* Yb3Si5/N-terminated diamond (110) interface: DFT (r2SCAN) interface energy 4.54 J/m²
* palladium disulfide/indium monoselenide bilayer: r²SCAN+rVV10 with HSE06 band edges electron barrier from the lower sheet into the upper 0.108 eV
* IrAuZn2 (P4/mmm, tetragonal), Au-197 Mossbauer data: DFT (r2SCAN) quadrupole splitting (Au) -2.15 mm/s, field gradient Vzz (Au) -20.2 ×10²¹ V/m², field gradient's asymmetry (Au) 0.00
* Mg2ScI6 (P-1): r²SCAN+rVV10 volume 34.6 Å³ per atom
* Y2IrB10 (Pbam, orthorhombic): DFT (r2SCAN) field gradient Vzz (Ir) -6.66 ×10²¹ V/m², field gradient's asymmetry (Ir) 0.17, quadrupole coupling size (Ir) 131 MHz, highest NQR line (Ir) 66.1 MHz
* NiPtAu2 (R3m, rhombohedral): DFT (r2SCAN) field gradient Vzz (Pt) 9.08 ×10²¹ V/m², field gradient's asymmetry (Pt) 0.00
* V4MoSb4 (I4/m, tetragonal): DFT (r2SCAN) Curie Weiss temperature 7.9 K
* HfCo5 (Cmmm): r²SCAN with spin–orbit coupling magnetic anisotropy constant 0.48 MJ/m³, magnetic anisotropy energy 0.044 meV per magnetic atom, magnetic anisotropy field 1.1 T, magnetic hardness parameter 0.70, bound on the energy product 244 kJ/m³
* Li2Mg2NiIrSn2 (P-4m2, tetragonal), Ir-193 Mossbauer data: DFT (r2SCAN) quadrupole splitting (Ir) 0.05 mm/s
* osmium (0001) deposited on Ta-terminated ditantalum nitride (10−11): r²SCAN+rVV10 contact angle 53 degrees
* MoNi4Pt3 (Immm): DFT (r2SCAN) field gradient's asymmetry (Mo) 0.89
* Na2Y2O(BO3)2 (P21/c, monoclinic), temp. 300 K: DFT (r2SCAN) frequency below which heat is carried in 100 nm grains (50%) 61 cm-1